Computed values

Calculations on Sn3 supported on H-capped Si(111), with a single H atom per top-layer Si atom (most stable structure that is 3D or stands on the surface) with r2SCAN+rVV10 yield a minimum Sn–Sn distance within the cluster of 2.73 angstrom, a nearest-neighbor distance to a surface H atom of 2.21 angstrom, a net Bader charge of the cluster of 0.18 e, a net Hirshfeld spin moment of the cluster of 0.0 μB and an E_adh, frozen free-cluster reference (positive = bound) of 0.69 eV.